Computed values

formula	case	functional	remark	result
amorphous InGaZnO4 cooled from the melt at 3 K/ps	O atom (bonded to 1 In, 1 Ga and 1 Zn at 1.82 to 2.05 Å), undefected host, quenched structure no. 8	LAK on r²SCAN geometries	such values missed their lab check; a learned potential made the glass	¹⁷O quadrupole coupling constant (C_Q) 5.23 MHz
otherwise H-terminated Si(001)-(2×1)	reaction F* + H* → HF(g) (recombinative desorption) at the two atoms of one dimer (Si-F and Si-H), periodic cell with a 2.36 nm² cross section	rev-vdW-DF2//r²SCAN+rVV10	not checked against measurements	energy of the separated products relative to the initial state 2.95 eV; reaction energy (to the adsorbed products, before desorption) 2.67 eV; desorption energy of the gas-phase product 0.28 eV